Calculated properties

Crystal & Space group & Case & Functional & Lattice mismatch strain with Fe(001) at the best simple match [%] & Lattice mismatch strain on Fe(001) (best symmetry-preserving match) [%] & in-plane strain for the best simple symmetry-conserving match to the iron (001) substrate [%] & Minimum matching area on Fe(001) within 2% lattice mismatch [Å²] \\
\hline
Ni$_2$ScP$_2$ & I4/mmm, tetragonal & substrate: Fe(001) & DFT-r2SCAN & 8.4 & 8.4 & 8.4 & 140 \\